| compound | case | method | remark | out-of-plane polar cation-anion offset in cation plane 1 [Å] | out-of-plane polar cation-anion offset in cation plane 2 [Å] | out-of-plane polar cation-anion offset in cation plane 3 [Å] | out-of-plane polar cation-anion offset in cation plane 4 [Å] | out-of-plane polar cation-anion offset in cation plane 5 [Å] | out-of-plane polar cation-anion offset in cation plane 6 [Å] |
|---|---|---|---|---|---|---|---|---|---|
| short-circuited Pt(111)/wurtzite Al$_{0.67}$Sc$_{0.33}$N(0001)/Pt(111) capacitor | 8 cation planes thick, ordered alloy with zigzag chains of the rarer cation, fcc Pt strained to fit the film, abrupt single-domain model, polarized from bottom to top, with one added H atom in the layer of cation plane 3 from the bottom, one per 55 Å², neutral cell, planes counted from the interface that the polarization points away from | r2SCAN+rVV10 | not checked against measurements | 0.38 | 0.43 | 0.52 | 0.54 | 0.54 | 0.53 |